Computed values

## Ru(0001), with a quarter layer of O in hcp hollows (2×2), surface Ru atom (bonded to 9 Ru, and to N of the adsorbate; 1.1 Å below the adsorbate-free surface's top heavy atom) beside intact adsorbed imidazole, coverage 0.99 per nm²
r2SCAN ΔSCF on r2SCAN+rVV10 geometries results
remark: its lab check passed, but had no case like this
BE(Ru 3d5/2) relative to the Fermi edge with single-line experimental calibration: 279.72 eV
Ru 3d5/2 binding energy shift relative to the substrate peak: -0.28 eV
Ru 3d5/2 BE shift from the substrate line (initial-state part only): -0.25 eV
Ru 3d5/2 final-state shift vs. the substrate line: -0.03 eV

## bare, unpassivated (110) RuAl, surface Ru atom (bonded to 6 Al and 4 Ru, and to N and Sn of the adsorbate; 0.2 Å above the adsorbate-free surface's top heavy atom; one of 2 alike) beside intact adsorbed Sn(NMe2)4, coverage = 1.00/nm2
PBEsol ΔSCF on r2SCAN+rVV10 geometries results
remark: its lab check passed, but had no case like this; partly dissociated, with a bond stretched by over 18%; its calibration, in a metal, may not carry over; at best metastable, as a reacted form is lower
BE(Ru 3d5/2) relative to the Fermi edge with single-line experimental calibration: 279.11 eV